crystal & space group & method & result \\
\hline
orthorhombic LaPd5As2 & Immm & DFT (r2SCAN) & compression modulus 133 GPa \\
orthorhombic YPd2Au3 & Imm2 & DFT (r2SCAN) & ρλ along the worst axis 31.6 ×10⁻¹⁶ Ω m² \\
triclinic ordered Li2Ge1.5Si0.5O5 & P1 & DFT (r2SCAN) & valence-band hole effective mass at an angle of 18° to the reciprocal axis a* 6.6 mₑ; m_h* (18° from c) 8.0 mₑ; m_h* (6° from b) 43 mₑ \\
Pt2AuZn6 & C2/m & DFT (r2SCAN) & Pt 5d electron count per atom (filled states) 9.4; occupied Pt 5d band center relative to the Fermi level -3.62 eV; Au 5d electron count per atom (filled states) 9.7; occupied Au 5d band center relative to the Fermi level -5.37 eV; Zn 3d electron count per atom (filled states) 10; occupied Zn 3d band center relative to the Fermi level -7.82 eV \\
tetragonal Ba2Pt3CuSb4 & P-4m2 & DFT (r2SCAN) & colour parameter L* 70; color coordinate a* 2; color parameter b* 1; metric chroma C*_ab 3 \\
C12H14CdI2N2 & C2/c & r2SCAN+rVV10 & energy separation between the two highest valence bands 0.00 eV \\
tetragonal NaTlCu2F8 & I422 & DFT (r2SCAN) & n-type DOS effective mass 6.4 mₑ; conduction band effective density of states N_c at room temperature 4e+20 cm^-3; energy difference from the first conduction band to the next with the same spin 0.00 eV; effective mass (holes) 32 mₑ; valence-band density-of-states effective mass 16 mₑ; N_v at room temperature 1.6e+21 cm^-3 \\
YGa5Al & P4/mmm & DFT (r2SCAN) & N(E_F) 0.35 per eV per atom \\
tetragonal MnRh6Pd & P4/mmm & DFT (r2SCAN) & electric field gradient (EFG) V_zz at manganese nuclei -0.27 ×10²¹ V/m²; Mn quadrupolar asymmetry parameter η_Q 0.00; Mn quadrupolar coupling magnitude 2.16 MHz; highest nuclear quadrupole resonance frequency of manganese 0.648 MHz; electric field gradient (EFG) V_zz at palladium nuclei -2.05 ×10²¹ V/m²; Pd quadrupolar asymmetry parameter η_Q 0.00 \\
monoclinic Mn3Te2Se2 & C2/m & DFT (r2SCAN) & manganese 3d density of states at the Fermi energy per eV per manganese atom 0.28; tellurium 5s density of states at the Fermi energy per eV per tellurium atom 0.008; tellurium 5p density of states at the Fermi energy per eV per tellurium atom 0.65; selenium 4p density of states at the Fermi energy per eV per selenium atom 0.36 \\
tetragonal V4WIr5 & P4/mmm & DFT (r2SCAN) & net spin magnetic moment including spin–orbit interaction 1.96 μB per formula unit \\
AuAs3 & Pmm2 & DFT (r2SCAN) & Au 5d electron count per atom (filled states) 9.5; occupied Au 5d band center relative to the Fermi level -4.73 eV; As 4s electron count per atom (filled states) 1.8; occupied As 4s band center relative to the Fermi level -10.88 eV; As 4p electron count per atom (filled states) 3.3; occupied As 4p band center relative to the Fermi level -3.78 eV \\